First-principles data

(0001)-oriented β-Si3N4 with surface concentrations of 6.0 × 10¹⁴ OH/cm² and 6.0 × 10¹⁴ NH/cm², C atom (bonded to 3 H and Al; one of 2 alike) of intact adsorbed AlMe2Cl, surface coverage 0.67 nm⁻² | r2SCAN on r2SCAN+rVV10 geometries (remark: the surface is metastable, as it has a lower form; a bond of the surface opens) | ground-state q_Bader(C): -0.68 e | net Bader charge of the core-ionized carbon atom, core-hole charge included: -1.37 e | Bader electrons gained by the adsorbate upon core-hole creation (overestimates the charge transfer): 0.07 | CLS_max − CLS_min for C 1s over like atoms (initial state): 0.05 eV
c-Si, complex formed by gold at a substitutional site and antimony at a substitutional site, charge -1, spin 1/2, about Cs symmetry, nucleus: Si with 3 Si at 2.32 to 2.37 Å and 1 Au at 2.37 Å, 2.37 Å from the atom with the most spin, mean of 2 alike | r2SCAN on HSE06 geometries | atomic spin population (Voronoi partitioning): 0.181 electrons
amorphous indium-zinc oxide (2:1 In:Zn), O atom (bonded to 2 In and 1 Zn; 1.79 Å from the defect) at interstitial H (charge -1; as a hydroxyl; nearest metals Zn at 2.1 Å, Zn at 2.4 Å, In at 2.7 Å, In at 2.8 Å and In at 2.9 Å) | r2SCAN (remark: such values missed their lab check; a learned potential made the glass; it may ionize in a larger cell; metals trap two of the electrons, and in HSE06 such forms are almost never as stable as charge +1) | ¹⁷O quadrupolar coupling constant C_Q: -2.86 MHz | ηQ: 0.50
MgO (space group Fm-3m, no. 225), complex formed by sodium on the magnesium site and sodium on the magnesium site, charge -1, spin 1/2, about C2v symmetry, nucleus: Na with 6 O at 2.21 to 2.30 Å, part of the defect, 2.3 Å from the atom with the most spin, mean of 2 alike | HSE06 (remark: HSE06, which gave the structure, may spread the hole too far; the isotropic part lacks core polarization) | ²³Na isotropic hyperfine coupling constant: -8.32 MHz | anisotropic HFCC b for Na-23 (A_parallel = a + 2b): 2.90 MHz
reaction Ru(dmpd)2* + O* → Ru(dmpd)* + CH3C(CH2)CHC(CH3)CH2O* on Ru(0001), dmpd: 2,4-dimethylpentadienyl | rev-vdW-DF2 (remark: this method missed its lab check; the path may rise further; only an estimate, as no saddle converged) | ΔE‡ from the separately adsorbed reactants: 0.16 eV
single Cl adatom on the Mo(100) surface | transition-state theory on PBEsol (remark: the same calculation in r2SCAN+rVV10 missed its lab check on barriers; only a scale, as the barrier is under 3 kT) | site-to-site jump frequency per path along the easiest direction at 250 °C: 1.5e+11 s⁻¹ | site-to-site jump frequency per path along the easiest direction at 400 °C: 2.8e+11 s⁻¹
MoCl5 adsorbed on amorphous HfO2 with 6.7 F per nm², coverage 0.84 per nm², intact | RPBE-D3//r2SCAN+rVV10 (remark: not checked against measurements; partly dissociated, with a bond stretched by over 18%; one small patch, and a learned potential made the glass; the surface is metastable, as it has a lower form; a bond of the surface opens) | binding energy to the surface (negative if bound): -1.23 eV
amorphous In2O3, metal with a share of the trapped electrons at an O vacancy holding one H (charge -1; with two electrons trapped on metals) | HSE06 on r2SCAN geometries (remark: such values missed their lab check, which had only other elements; a learned potential made the glass; most sites may ionize in a larger cell; some sites aren't minima in HSE06; some sites include a lasting rearrangement of the glass; most sites are probably less stable than at charge +1) | average absolute ¹¹⁵In quadrupole coupling constant C_Q for the 5 sites where In is bonded to 5 O: 185 MHz
transition state of the gas-phase abstraction Rh(EtCp)(CO)2 + Br → Rh(cyclo[C(CHCH3)CHCHCHCH])(CO)2 + HBr, on the doublet potential energy surface | ωB97X-D3(BJ) | breaking C–H bond length: 1.42 Å | C–H Mayer BO (bond being broken): 0.41 | length of the forming Br–H bond: 1.62 Å | Mayer bond order of the forming Br-H bond: 0.60
gas-phase dissociation InCl2(hmds)⁻ → InCl2 + hmds⁻, hmds: bis(trimethylsilyl)amido | ωB97M-V//ωB97X-D3(BJ) (remark: not checked against measurements) | energy of dissociation at 0 K: 2.74 eV
protolysis of Zr(N(CH3)2)4 by N2H4 in the gas phase, giving Zr(N(CH3)2)3(NH2NH) and HN(CH3)2 | transition-state theory with Eckart tunneling on r2SCAN-D4//ωB97X-D3(BJ) (remark: the same calculation in ωB97M-V missed its lab check on rates; overstated, as the saddle lies below the reactants) | log₁₀[k∞(100 °C)/(cm³ molec⁻¹ s⁻¹)]: -13.2 | log₁₀[k∞(200 °C)/(cm³ molec⁻¹ s⁻¹)]: -13.6 | log₁₀[k∞(300 °C)/(cm³ molec⁻¹ s⁻¹)]: -13.8 | log₁₀[k∞(400 °C)/(cm³ molec⁻¹ s⁻¹)]: -13.9
amorphous indium gallium zinc oxide with an atomic ratio of In:Ga:Zn = 3:1:1, O atom (bonded to 2 In and 1 Ga; to 3 In and 1 Ga without the defect; 2.59 Å from the defect) at an O vacancy with one H 3.6 Å away (charge -1; as H on metal; the missing O was bonded to 3 In; the metals nearest to the vacant site are Ga at 1.7 Å, In at 1.7 Å, In at 2.3 Å, In at 3.1 Å and In at 3.1 Å) | HSE06 on r2SCAN geometries (remark: such values missed their lab check; a learned potential made the glass; it may ionize in a larger cell; metals trap two of the electrons, and in HSE06 such forms are almost never as stable as charge +1) | ¹⁷O quadrupolar coupling constant C_Q: 5.03 MHz
bare (111)-oriented copper surface, Cl atom (bonded to C; one of 2 alike) of intact adsorbed CCl4, surface coverage 1.14 nm⁻² | PBEsol ΔSCF on r2SCAN+rVV10 geometries (remark: its lab check passed, but had no case like this; at best metastable, as a reacted form is lower; a charge-transfer final state, so the main line may lie higher) | EB(Cl 2p3/2) (EF = 0, calibrated to one experimental line): 200.04 eV
α-quartz SiO2 (space group P3221, no. 154), complex formed by carbon on the silicon site and fluorine on the oxygen site, spin-polarized, total moment 0 μB at charge state +1 and 1 μB at charge state 0, not the lowest-energy structure but a metastable one at charge state +1 | HSE06 (remark: it has rearranged away from the named sites; other motions may carry the capture; such barriers missed their lab check, and real ones can be far lower) | Marcus-theory energy barrier to electron capture, initial charge +1: 0.03 eV
β-Ga2O3 (space group C2/m, no. 12), complex formed by hafnium on the gallium site and zinc on the gallium site, charge +1, spin 1/2, on the Ga site with 4 O at a mean 1.84 Å and the Ga site with 6 O at a mean 2.00 Å, about C1 symmetry, nucleus: Zn with 4 O at 1.90 to 1.98 Å, part of the defect, 1.98 Å from the atom with the most spin | HSE06 (remark: the isotropic part lacks core polarization) | ⁶⁷Zn A-tensor principal value closest to zero: -9.26 MHz | intermediate-magnitude principal value of the ⁶⁷Zn hyperfine tensor: -9.52 MHz | largest-magnitude principal value of the ⁶⁷Zn hyperfine tensor: -12.8 MHz
diamond (C), cadmium at a substitutional site, charge +1, spin 3/2, about Td symmetry, nucleus: C with 4 C at 1.52 to 1.55 Å, 2.27 Å from the atom with the most spin, mean of 12 alike | HSE06 | ¹³C isotropic hyperfine parameter a_iso: 10.2 MHz | dipolar ¹³C hyperfine coupling constant T (A∥ = a_iso + 2T): 1.80 MHz | atomic spin population (Voronoi partitioning): 0.039 electrons | s-orbital spin population in the atom's PAW sphere: 0.005 electrons | p-orbital spin population in the atom's PAW sphere: 0.025 electrons
gas-phase dissociative ionization e⁻ + Ti(CH2tBu)Cl3 → Ti(CH2tBu)Cl2 + Cl⁺ + 2 e⁻ | ωB97M-V//ωB97X-D3(BJ) (remark: not checked against measurements) | thermochemical threshold at 0 K: 17.04 eV
NbAs (space group I41md, no. 109), self-supporting film (orientation (112), thickness 0.68 nm), 6-atomic-layer slab with inequivalent surfaces, ordered Cl overlayer adsorbed on the Nb-terminated top at a coverage of 3.2 atoms nm⁻², current in the [11-1] direction at 300 K | RPBE on rescaled r2SCAN geometries (remark: not checked against measurements; functionals differ widely on its moments; very sensitive to the Fermi level) | G_ball/W (ΔEF = -0.2 eV): 1.43 G₀/nm | G_ball/W (ΔEF = -0.1 eV): 0.993 G₀/nm | G_ball/W (ΔEF = +0.1 eV): 2.01 G₀/nm | G_ball/W (ΔEF = +0.2 eV): 2.46 G₀/nm
O* + HF* → F* + OH* on Pt(111) | rev-vdW-DF2 | F-H bond length in the transition state (breaking bond): 1.08 Å | r(H···O) of the newly forming bond in the transition structure: 1.33 Å | magnitude of the imaginary vibrational wavenumber at the saddle point, slab kept rigid: 258 cm^-1 | net Bader charge on the adsorbate in the activated complex: -0.82 e | ZPE correction to Ea,fwd: -0.01 eV
Mo((CH3)3CN)2(N(CH3)2)2 adsorbed on Si-terminated tetragonal MoSi2(112) precovered with 4.8 CH3 per nm², supercell area of 1.65 nm² | rev-vdW-DF2 | adsorbate C–C bond length: 1.54 Å | longest intra-adsorbate Mo-N bond length: 1.98 Å | longest intra-adsorbate C-N bond length: 1.45 Å
ordered GeSe0.75S0.25 (space group P-1, no. 2), palladium on the germanium site, at the 2i position of the ordered alloy, a site surrounded by 1 S and 2 Se atoms at 2.53 Å on average | HSE06 (remark: unreliable, as a larger cell changes the relaxation energy greatly) | relaxation energy E_rel (hole capture, initial charge -2): 0.30 eV
reaction SiH3CH3* → CH3* + SiH3* on Si-terminated MnP-type RhSi(011) (axes b < a < c) precovered with 20.2 Rh per nm², supercell area of 1.58 nm² | RPBE//rev-vdW-DF2 (remark: not checked against measurements; it may split as it lands) | reaction energy for separately adsorbed reactants and products: -1.42 eV
4H-SiC (space group P63mc), vanadium (V, which isn't a vacancy) on Si's site next to interstitial C, in its lowest form at each charge | HSE06 (remark: the spin is unsure; not checked against measurements) | Fermi level above EV at which the stable charge state changes between +1 and 0, for a hydrostatic volume change of -1.5%: 1.298 eV | Fermi level above EV at which the stable charge state changes between +1 and 0, for a hydrostatic volume change of +1.5%: 1.244 eV | ε(+1/0) − E_VBM at +2% biaxial (001) strain: 0.766 eV | (+1/0) charge transition level above the VBM at -1% strain under uniaxial stress along [100], most favorable defect orientation: 1.178 eV | (+1/0) charge transition level above the VBM at +1% strain under uniaxial stress along [100], most favorable defect orientation: 1.094 eV
amorphous gallium-zinc oxide (1:2 Ga:Zn), Zn atom (bonded to 4 O; 3.88 Å from the defect) at an O vacancy (charge 0; the missing O was bonded to 1 Ga and 2 Zn; nearest metals Ga at 1.5 Å, Zn at 1.5 Å, Zn at 2.1 Å, Ga at 3.2 Å and Zn at 3.4 Å) | r2SCAN (remark: such values missed their lab check; a learned potential made the glass) | ⁶⁷Zn NMR quadrupolar coupling parameter C_Q: 20.5 MHz | ηQ: 0.40